{"formula": "CdAgNaSiTe₄", "sg": "No. 82", "xc": "DFT (r2SCAN)", "electron effective mass [m₀]": 0.15}
{"formula": "AgK₃Br₃I", "sg": "No. 8", "xc": "DFT-PBEsol", "electron effective mass [m₀]": 0.36}
{"formula": "ScYGe₂O₇", "sg": "No. 5", "xc": "LDA (VWN)", "electron effective mass [m₀]": 0.47}
{"formula": "ZnCd₃Mg₂S₆", "sg": "No. 21", "xc": "GLLB-SC", "electron effective mass [m₀]": 0.23}
{"formula": "Ca2ZrTiO6", "sg": "C2/m", "xc": "DFT (r2SCAN)", "electron effective mass [m₀]": 0.87}
{"formula": "Sn₂Zn₂PAs₃", "sg": "No. 5", "xc": "r²SCAN+D3(BJ)", "electron effective mass [m₀]": 0.05}
{"formula": "BeHg2ZnTe4", "sg": "Pmm2", "xc": "DFT-PBEsol", "electron effective mass [m₀]": 0.05}
{"formula": "KNa₂PS₄", "sg": "No. 121", "xc": "DFT (r2SCAN)", "electron effective mass [m₀]": 0.71}